DFT results

compound, space group, case, theory, remark, result
hydroxyl-covered monoclinic ZrO₂(001) with a bridging OH density of 7.5 × 10¹⁴ cm⁻², -, "Ta atom (in C12H29N3Ta; bonded to 3 N, and to 3 O of the surface) of the adsorbed product of the step O-H* + Ta(NtBu)(NEt2)3 → O-Ta(NtBu)(NEt2)2* + HNEt2, areal coverage of 0.93 per square nanometer", r2SCAN ΔSCF on r2SCAN+rVV10 geometries, not checked against measurements; the product may have lower forms; less sure for a transition metal in a compound, core-level Ta 4f7/2 binding-energy shift (relative to Ta bonded to 4 N in gaseous Ta(NtBu)(NEt2)3) 0.34 eV; initial-state part of the Ta 4f7/2 shift (relative to Ta bonded to 4 N in gaseous Ta(NtBu)(NEt2)3) 1.19 eV; final-state (screening) part of the Ta 4f7/2 shift (relative to Ta bonded to 4 N in gaseous Ta(NtBu)(NEt2)3) -0.85 eV
cubic titanium(III) nitride, Fm3̄m, "vacancy-mediated migration of Cd, substitutional on the Ti site, paired with a Ti vacancy, chemical potentials limited by the elemental phases or spontaneous vacancy formation, competing compounds neglected", RPBE on r2SCAN geometries, the same calculation in r2SCAN missed its lab check; diffusion in real samples may be far faster, Q with thermal equilibrium vacancies (Ti-rich limit) 4.93 eV; Q with thermal equilibrium vacancies (N-rich limit) 3.16 eV
splitting of surface-bound SiCl₄ into adsorbed SiCl₃ and one chlorine adatom on the silicon-terminated (112) face of tetragonal MoSi₂ precovered with 6.5 bromine atoms per square nanometer, -, surface cell area 1.24 nm², harmonic transition-state theory on RPBE//rev-vdW-DF2, "the layer has a lower arrangement that the search missed; the surface itself rearranges; the layer rearranges into a higher form than its reference, and a lower one may exist; may be too fast, as any rise to the separated fragments isn't counted", "base-10 logarithm of the reaction probability per incident gas molecule at 300 °C, if not blocked by the layer -35.7"
bare GaN(10-10), -, "ordered monolayer of the thiol C6HF5S (R-SH → RS* + H*, R = pentafluorophenyl, H* on a surface anion), 4.06 molecules per nm², 2 per cell", optB88-vdW on rev-vdW-DF2 geometries, this kind of calculation missed its lab check; such changes were mostly too negative, coating-induced vacuum level shift without band bending 0.91 eV